1. Au8MnCu3 (C2/m): r²SCAN mean distance from Cu to its 12 nearest neighbours 2.765 Å, mean distance from Mn to its 12 nearest neighbours 2.775 Å